Computed values

crystal & system & method & remark & result \\
\hline
the gas-phase dissociation GeF2Br⁻ → GeFBr⁻ + F & - & ωB97M-V//ωB97X-D3(BJ) & not checked against measurements & fragmentation energy at 0 K 5.69 eV \\
4H-SiC(0001), with one H on each top Si atom, after adsorbing 6.1 H per nm² & 0.98 nm² cell & r2SCAN+rVV10 & a rebuilt layer, which a real surface needn't reach; on the hexagonally stacked one of this polytype's two terraces & mean Bader charge per added hydrogen atom bonded to 1 C 0.02 e; mean H-C bond length for added H bonded to 1 C 1.089 Å \\
SiO$_2$ on (001) silicon (model 3) & Si atom (bonded to 1 F at 1.59 Å, 1 O at 1.62 Å and 2 Si at 2.33 to 2.36 Å; bonded to the added F; 0.8 Å into the Si from the interface) at a Si dangling bond (backed by two Si and one O) with added F (charge 0; 0.2 Å into the Si from the interface) in a stack & HSE06 ΔSCF & atoms' shifts narrowly missed their lab check; one small model of the interface; the frozen core made Si's shifts 12% too large in test molecules & Si 2p core-level shift relative to the mean binding energy inside defect-free Si 1.98 eV \\
the gas-phase dissociative ionization e⁻ + RuI(CO)2 → RuI(CO)⁺ + CO + 2 e⁻ & - & ωB97M-V//ωB97X-D3(BJ) & not checked against measurements & thermochemical threshold at 0 K 10.06 eV \\